DFT results

Crystal, Space group, System, Functional, Remark, Result
Al₂NP, P-6m2, -, HSE06, -, calculated VBM–CBM gap 1.3 eV
Zn₂Sn₂P₃As, C2, "biaxial ε_∥ = -1%, (010) plane", PBEsol, -, CBM effective mass 0.05 mₑ
TlAlBi₂, P4/mmm, -, PBE, -, mass per unit volume 9.236 g/cm³; avg. NN distance r_NN 3.428 angstrom; cell length a 4.848 angstrom; c-axis lattice parameter 4.967 angstrom; Al-site bond length averaged over the 12 nearest neighbours 3.456 angstrom
Hg₄S₂SeTe, P3m1, -, MACE-MPA-0 (machine-learned potential), without LO-TO splitting, highest Γ-point phonon frequency 231 cm-1
ZrWGe2Si2, C2, -, rSCAN, doubtful: it includes the strain energy of another functional's geometry, ΔE_f -0.2 eV/atom
IrCu, P-6m2, -0.75% uniaxial deformation along [1-100], PBEsol, -, calculated VBM–CBM gap 0.0 eV
Ga₃As₂Sb, P3m1, +2.25% [11-20]/[1-100] shear strain, PBEsol, -, energy relative to the unstrained structure 1.266 meV per atom; shear stress σ_s 0.818 GPa
NiVSbO₆, Cc, -, r²SCAN+rVV10, not the ground state, magnetic moment 0.2 μB/atom